## a-Ta₇₂Si₁₈N₁₀, prepared by the melt-quenching technique
GGA-PBEsol results
remark: a learned potential made the glass
shortest N–N distance: 2.60 Å
shortest N–Si nearest-neighbor distance: 2.72 Å
shortest N–Ta nearest-neighbor distance: 2.01 Å
shortest Si–Si distance: 2.35 Å
shortest Si–Ta nearest-neighbor distance: 2.44 Å
shortest Ta–Ta distance: 2.56 Å